Calculated properties

Within DFT-r2SCAN, a free-standing (10-10) slab, 0.76 nm thick, of hexagonal titanium (P63/mmc, no. 194) (atomic layers: 6, termination: Ti (both surfaces), as-cut outer layer spacing: 0.85 Å) (remark: a lower magnetic state may have been missed; the relaxation wasn't fully converged; magnetic here, unlike the bulk, perhaps spuriously; functionals differ widely on its moments) is found to have a largest local magnetic moment on any atom of 1.17 Bohr magnetons, a lowest signed atom-resolved magnetic moment (positive along the largest moment) of -0.04 Bohr magnetons and a sum of local magnetic moments per 6-atom cell of 2.24 Bohr magnetons. Within PBEsol on rescaled r2SCAN geometries, a free-standing (11-20) slab, 3.01 nm thick, of hexagonal osmium (P63/mmc, no. 194) (22-layer slab) (remark: functionals differ widely on its moments) is found to have a largest local magnetic moment on any atom of 0.00 Bohr magnetons.